At the Boltzmann equation in PET-MAD, on a structure that the potential relaxed and DFT didn't level, Li2CaSiS4 (space group I-42m) (temperature: 300) shows a Tr(κL)/3 at 300 K (BTE, ML interatomic potential) of 2.55 W m-1 K-1, a lattice thermal conductivity along the most conductive direction at 300 K from the Boltzmann transport equation with a machine-learned potential of 2.80 W m-1 K-1, a MLIP-BTE phonon thermal conductivity at 300 K, minimised over all directions of 2.05 W m-1 K-1, a max-to-min anisotropy ratio of the phonon thermal conductivity at 300 K from BTE calculations with a machine-learned force field of 1.36, a MLIP-BTE average κ_lat at 300 K with no isotope scattering of 2.59 W m-1 K-1 and a MLIP-predicted mean relative line width of the phonon modes at 300 K from the Peierls-Boltzmann equation of 3.1 %.
According to Boltzmann equation in PET-MAD, on a structure that the potential relaxed and DFT didn't, CsNbTeO6 (space group Ima2) (temperature: 300) has a Tr(κL)/3 at 300 K (BTE, ML interatomic potential) of 3.60 W m-1 K-1, a lattice thermal conductivity along the most conductive direction at 300 K from the Boltzmann transport equation with a machine-learned potential of 3.88 W m-1 K-1, a MLIP-BTE phonon thermal conductivity at 300 K, minimised over all directions of 3.18 W m-1 K-1, a max-to-min anisotropy ratio of the phonon thermal conductivity at 300 K from BTE calculations with a machine-learned force field of 1.22, a MLIP-BTE average κ_lat at 300 K with no isotope scattering of 3.61 W m-1 K-1 and a MLIP-predicted mean relative line width of the phonon modes at 300 K from the Peierls-Boltzmann equation of 1.9 %.
According to Boltzmann equation in PET-MAD, on a structure that the potential relaxed and DFT didn't, Na3Bi5In4O18 (space group P3) (temperature: 300) has a Tr(κL)/3 at 300 K (BTE, ML interatomic potential) of 1.81 W m-1 K-1, a MLIP-BTE average κ_lat at 300 K with no isotope scattering of 1.81 W m-1 K-1, a MLIP-predicted mean relative line width of the phonon modes at 300 K from the Peierls-Boltzmann equation of 4.8 %, a coherence fraction κC/κL at 300 K (MLIP, BTE) of 27 %, a 4-phonon scattering normalised by total scattering for heat-transporting modes at 300 K (phonon Boltzmann equation, MLFF) of 7 % and a phonon MFP at 50% of cumulative κL at 300 K from the Boltzmann transport equation with an MLIP of 28.7 nm.
At the Boltzmann equation in PET-MAD, on a structure that the potential relaxed and DFT didn't level, CaHfAs2 (space group R-3m) (temperature: 300, grain: 50) shows a Tr(κL)/3 at 300 K (BTE, ML interatomic potential) of 5.19 W m-1 K-1, a lattice thermal conductivity along the most conductive direction at 300 K from the Boltzmann transport equation with a machine-learned potential of 5.37 W m-1 K-1, a MLIP-BTE phonon thermal conductivity at 300 K, minimised over all directions of 4.83 W m-1 K-1, a max-to-min anisotropy ratio of the phonon thermal conductivity at 300 K from BTE calculations with a machine-learned force field of 1.11, a MLIP-BTE average κ_lat at 300 K with no isotope scattering of 5.24 W m-1 K-1 and a MLIP-predicted mean relative line width of the phonon modes at 300 K from the Peierls-Boltzmann equation of 0.9 %.
According to Boltzmann equation in PET-MAD, on a structure that the potential relaxed and DFT didn't, Na3AgSn2O6 (space group C2/m) (temperature: 300) has a Tr(κL)/3 at 300 K (BTE, ML interatomic potential) of 2.50 W m-1 K-1, a lattice thermal conductivity along the most conductive direction at 300 K from the Boltzmann transport equation with a machine-learned potential of 3.37 W m-1 K-1, a MLIP-BTE phonon thermal conductivity at 300 K, minimised over all directions of 1.61 W m-1 K-1, a max-to-min anisotropy ratio of the phonon thermal conductivity at 300 K from BTE calculations with a machine-learned force field of 2.09, a MLIP-BTE average κ_lat at 300 K with no isotope scattering of 2.51 W m-1 K-1 and a MLIP-predicted mean relative line width of the phonon modes at 300 K from the Peierls-Boltzmann equation of 4.2 %.
At the Boltzmann equation in PET-MAD, on a structure that the potential relaxed and DFT didn't level, Cs2TiO2Te (space group Cmc21) (temperature: 300) shows a Tr(κL)/3 at 300 K (BTE, ML interatomic potential) of 0.40 W m-1 K-1, a lattice thermal conductivity along the most conductive direction at 300 K from the Boltzmann transport equation with a machine-learned potential of 0.46 W m-1 K-1, a MLIP-BTE phonon thermal conductivity at 300 K, minimised over all directions of 0.36 W m-1 K-1, a max-to-min anisotropy ratio of the phonon thermal conductivity at 300 K from BTE calculations with a machine-learned force field of 1.29, a MLIP-BTE average κ_lat at 300 K with no isotope scattering of 0.41 W m-1 K-1 and a MLIP-predicted mean relative line width of the phonon modes at 300 K from the Peierls-Boltzmann equation of 7.0 %.
At the Boltzmann equation in PET-MAD, on a structure that the potential relaxed and DFT didn't level, TaBO4 (space group I41/amd) (temperature: 300) shows a Tr(κL)/3 at 300 K (BTE, ML interatomic potential) of 40.21 W m-1 K-1, a lattice thermal conductivity along the most conductive direction at 300 K from the Boltzmann transport equation with a machine-learned potential of 45.86 W m-1 K-1, a MLIP-BTE phonon thermal conductivity at 300 K, minimised over all directions of 37.38 W m-1 K-1, a max-to-min anisotropy ratio of the phonon thermal conductivity at 300 K from BTE calculations with a machine-learned force field of 1.23, a MLIP-BTE average κ_lat at 300 K with no isotope scattering of 40.36 W m-1 K-1 and a MLIP-predicted mean relative line width of the phonon modes at 300 K from the Peierls-Boltzmann equation of 0.7 %.
At the Boltzmann equation in PET-MAD, on a structure that the potential relaxed and DFT didn't level, Pt2GeO6 (space group Pmn21) (temperature: 300) shows a Tr(κL)/3 at 300 K (BTE, ML interatomic potential) of 24.07 W m-1 K-1, a lattice thermal conductivity along the most conductive direction at 300 K from the Boltzmann transport equation with a machine-learned potential of 34.99 W m-1 K-1, a MLIP-BTE phonon thermal conductivity at 300 K, minimised over all directions of 17.57 W m-1 K-1, a max-to-min anisotropy ratio of the phonon thermal conductivity at 300 K from BTE calculations with a machine-learned force field of 1.99, a MLIP-BTE average κ_lat at 300 K with no isotope scattering of 24.37 W m-1 K-1 and a MLIP-predicted mean relative line width of the phonon modes at 300 K from the Peierls-Boltzmann equation of 0.9 %.
According to Boltzmann equation in PET-MAD, on a structure that the potential relaxed and DFT didn't, RbAgLa2Te4 (space group Cmcm) (temperature: 300) has a Tr(κL)/3 at 300 K (BTE, ML interatomic potential) of 0.74 W m-1 K-1, a lattice thermal conductivity along the most conductive direction at 300 K from the Boltzmann transport equation with a machine-learned potential of 1.03 W m-1 K-1, a MLIP-BTE phonon thermal conductivity at 300 K, minimised over all directions of 0.59 W m-1 K-1, a max-to-min anisotropy ratio of the phonon thermal conductivity at 300 K from BTE calculations with a machine-learned force field of 1.75, a MLIP-BTE average κ_lat at 300 K with no isotope scattering of 0.75 W m-1 K-1 and a MLIP-predicted mean relative line width of the phonon modes at 300 K from the Peierls-Boltzmann equation of 3.1 %.
According to Boltzmann equation in PET-OMat, on a structure that the potential relaxed and DFT didn't, Ba2CeZrO6 (space group C2/m) (temperature: 300) has a Tr(κL)/3 at 300 K (BTE, ML interatomic potential) of 1.85 W m-1 K-1, a lattice thermal conductivity along the most conductive direction at 300 K from the Boltzmann transport equation with a machine-learned potential of 2.02 W m-1 K-1, a MLIP-BTE phonon thermal conductivity at 300 K, minimised over all directions of 1.72 W m-1 K-1, a max-to-min anisotropy ratio of the phonon thermal conductivity at 300 K from BTE calculations with a machine-learned force field of 1.17, a MLIP-BTE average κ_lat at 300 K with no isotope scattering of 1.85 W m-1 K-1 and a MLIP-predicted mean relative line width of the phonon modes at 300 K from the Peierls-Boltzmann equation of 6.5 %.
At the Boltzmann equation in PET-MAD, on a structure that the potential relaxed and DFT didn't level, La4OsI4 (space group C2/c) (temperature: 300) shows a Tr(κL)/3 at 300 K (BTE, ML interatomic potential) of 0.30 W m-1 K-1, a lattice thermal conductivity along the most conductive direction at 300 K from the Boltzmann transport equation with a machine-learned potential of 0.43 W m-1 K-1, a MLIP-BTE phonon thermal conductivity at 300 K, minimised over all directions of 0.23 W m-1 K-1, a max-to-min anisotropy ratio of the phonon thermal conductivity at 300 K from BTE calculations with a machine-learned force field of 1.85, a MLIP-BTE average κ_lat at 300 K with no isotope scattering of 0.30 W m-1 K-1 and a MLIP-predicted mean relative line width of the phonon modes at 300 K from the Peierls-Boltzmann equation of 6.4 %.
According to Boltzmann equation in PET-OMat, on a structure that the potential relaxed and DFT didn't, Li2Sm2CuAs3 (space group P63mc) (temperature: 300) has a Tr(κL)/3 at 300 K (BTE, ML interatomic potential) of 3.40 W m-1 K-1, a lattice thermal conductivity along the most conductive direction at 300 K from the Boltzmann transport equation with a machine-learned potential of 4.32 W m-1 K-1, a MLIP-BTE phonon thermal conductivity at 300 K, minimised over all directions of 1.58 W m-1 K-1, a max-to-min anisotropy ratio of the phonon thermal conductivity at 300 K from BTE calculations with a machine-learned force field of 2.73, a MLIP-BTE average κ_lat at 300 K with no isotope scattering of 3.46 W m-1 K-1 and a MLIP-predicted mean relative line width of the phonon modes at 300 K from the Peierls-Boltzmann equation of 1.8 %.